DFT results

r2SCAN+SOC gives ordered Hg₀.₅Zn₀.₅Se₀.₅Te₀.₅ (space group I2₁2₁2₁, orthorhombic) (at 8 GPa) a volume of 25.4 Å³ per atom. r²SCAN gives Cs₂NaInI₄ (space group P2/m, monoclinic) (+3% biaxial strain in the (001) plane) a theoretical band gap of 3.00 eV. r²SCAN gives Sr4TeSe3 (space group R-3m) (on the lattice of Ba4TeSe3) (remark: without LO-TO splitting) a top optical phonon of 156 cm⁻¹. r²SCAN gives HfZrNiS₄ (space group Cm, monoclinic) a lowest optical phonon at the zone centre (negative if imaginary) of 94.68 cm⁻¹. DSH predicts that stolzite (lead(II) tungstate) (started as I41/a) has a theoretical band gap of 5.25 eV. As measured, it has a band gap of 3.9 eV (scheelite). rVV10 gives 1T-manganese diselenide (space group P-3m1, trigonal) a density of states within about 0.2 eV of the Fermi level of 0.536 states/eV per atom, a mean Fermi velocity of 2.659 10⁵ m/s, a spin polarisation near the Fermi level of -21.42 % and a largest spin moment on one atom of 2.967 μB. In experiments on MnSe2 (pyrite, Pa-3), the ordered moment is 5 μB (for Mn). r2SCAN+rVV10+SOC gives Ta₃Mn₃Ir₃Al₂Tl (space group Imm2, orthorhombic) a volume of 14.5 Å³ per atom. HSE gives ordered Mg₀.₄Cd₀.₄Zn₀.₂Te (space group R3m, rhombohedral) a volume of 33.4 Å³ per atom. r²SCAN gives ordered KBa₀.₅Sr₀.₅I₃ (space group R3, rhombohedral) a volume of 50.6 Å³ per atom. HSE predicts that YNiAg (space group Cmcm, orthorhombic) has an energy of formation of -0.30 eV per atom. GGA-PBEsol predicts that La2RhNi2 (space group Immm) has a bulk modulus of 101 GPa. r2SCAN+rVV10+SOC gives Rb₂KTlI₄ (space group P2/m, monoclinic) a volume of 45.4 Å³ per atom. PET-OMat-S (machine-learned potential) predicts that V₂Mn₃ (space group I4/mmm, tetragonal) has a lowest optical phonon at the zone centre (negative if imaginary) of 150.9 cm⁻¹. optB88-vdW predicts that TaNbWMo (space group P4mm) has an energy of formation of -0.13 eV per atom. GGA-PBEsol gives Ba2IrZnO6 (space group Fm-3m) (+1% biaxial strain in the (001) plane) (remark: not the ground state) a net moment of 0.27 μB per atom. r²SCAN predicts that ordered Sc₀.₂₅In₀.₅Al₀.₂₅N (space group P2/m, monoclinic) has an energy of formation of -0.77 eV per atom.